Computed values

Li3Zr3Pd2PtGa3 [Imm2] by r2SCAN (remark: doubtful) → static permittivity 25.4
Al5As3In2Sb4 [R3m, #160] by r2SCAN → lowest optical phonon at the zone centre (negative if imaginary) 28.36 cm⁻¹
CdGaAsSe [R3m], on the lattice of CdInAsSe by r2SCAN → lowest optical phonon at the zone centre (negative if imaginary) 51.40 cm⁻¹
molybdenum vanadium silicide MoVSi [P4/nmm, #129] by MACE-MPA-0 (machine-learned potential) → energy of formation -0.42 eV per atom
barium iridium germanide BaIrGe3 [I4mm, #107] by r2SCAN → density of states within about 0.2 eV of the Fermi level 0.352 states/eV per atom, Drude plasma energy (mean over directions) 3.912 eV, Drude plasma energy (in the basal plane) 3.613 eV, Drude plasma energy (along c) 4.450 eV, resistivity times mean free path, ρλ (mean over directions) 20.75 10⁻¹⁶ Ω m², resistivity times mean free path, ρλ (in the basal plane) 25.06 10⁻¹⁶ Ω m²
cesium lithium thorium oxide Cs2Li2ThO4 [C2/m, #12] by MACE-MPA-0 (machine-learned potential) → shear modulus (Hill average) 20.42 GPa, Young's modulus (Hill average) 52.97 GPa, Poisson's ratio (Hill average) 0.297, longitudinal speed of sound in a polycrystal 3.464 km/s, transverse speed of sound in a polycrystal 1.863 km/s, elastic Debye temperature 236.1 K
MgCdO2 [I-42d] by LDA (remark: doubtful: it includes the strain energy of another functional's geometry) → energy relative to the R-3m structure 63.17 meV/atom
barium calcium arsenide BaCa2As2 [P-3m1, #164] by r2SCAN → elastic constant C33 53.96 GPa, elastic constant C44 30.33 GPa, Poisson's ratio (Hill average) 0.255, longitudinal speed of sound in a polycrystal 4.325 km/s, transverse speed of sound in a polycrystal 2.480 km/s, elastic Debye temperature 255.6 K
Ba2Bi3 intermetallic [C2/m, #12] by r2SCAN → density of states within about 0.4 eV of the Fermi level 0.405 states/eV per atom, highest zone-centre vibration of the computed cell 105.0 cm⁻¹
BaSrF2 [R-3m] by SCAN → volume 28.1 Å³ per atom
K2LiNaO4Zn2 [Cm, #8] by PBEsol → lowest optical phonon at the zone centre (negative if imaginary) 71.98 cm⁻¹, mean electronic relative permittivity 3.503, long-wavelength refractive index (mean over directions) 1.871
indium gallium aluminum antimonide InGa3Al2Sb6 [C222, #21] by PET-OMAD-S+D3(BJ) (machine-learned potential) → elastic Debye temperature 238.3 K
magnesium zinc sulfide MgZnS2 [I-42d, #122], [110] axis strained uniaxially by +2% by r2SCAN → volume 21.2 Å³ per atom
AsBiCd2KNa [Imm2, #44] by LDA → theoretical band gap 0.00 eV
cesium potassium hydride CsKH2 [R3m, #160] by PBEsol → mean electron mass 0.44 electron masses
TaRuNiCu intermetallic [Pmmm, #47], -1.6% (001) biaxial strain by r2SCAN → lowest optical phonon at the zone centre (negative if imaginary) 140.0 cm⁻¹